[DD-r2SCAN] 4H-SiC, Ga–Ga complex (Ga_Si–Ga_Si), in its lowest form at each charge (remark: the pair may not be bound; not checked against measurements): relaxation volume (charge -2, Fermi level at the valence band top) = 9.3 Å³, relaxation volume (charge -2, Fermi level at the conduction band bottom) = 8.4 Å³, slope of the formation energy with tensile biaxial strain in the (001) plane (charge -2, Fermi level at the valence band top) = -182 meV/%, slope of the formation energy with tensile strain under uniaxial stress along [100] (charge -2, Fermi level at the valence band top, minimum over orientations) = -75 meV/%, slope of the formation energy with tensile strain under uniaxial stress along [100] (charge -2, Fermi level at the valence band top, maximum over orientations) = -68 meV/%
[DD-r2SCAN] alpha-quartz SiO2 in P3221, Mg on Si's site next to S on O's site, in its lowest form at each charge (remark: not checked against measurements): relaxation volume (charge -1, Fermi level at the valence band top) = 28.0 Å³, relaxation volume (charge -1, Fermi level at the conduction band bottom) = 7.3 Å³
[HSE] wurtzite AlN in P63mc, Sc–Y complex (Sc_Al–Y_Al), in its lowest form at each charge (remark: not checked against measurements): relaxation volume (charge 0) = 19.2 Å³, slope of the formation energy with tensile biaxial strain in the (001) plane (charge 0) = -494 meV/%, slope of the formation energy with tensile strain under uniaxial stress along [100] (charge 0, minimum over orientations) = -180 meV/%, slope of the formation energy with tensile strain under uniaxial stress along [100] (charge 0, maximum over orientations) = -173 meV/%
[DD-r2SCAN] wurtzite GaN, S–F complex (S_N–F_i), in its lowest form at each charge (remark: not checked against measurements): relaxation volume (charge 0) = 19.5 Å³, slope of the formation energy with tensile biaxial strain in the (001) plane (charge 0) = -368 meV/%, slope of the formation energy with tensile strain under uniaxial stress along [100] (charge 0, minimum over orientations) = -130 meV/%, slope of the formation energy with tensile strain under uniaxial stress along [100] (charge 0, maximum over orientations) = -112 meV/%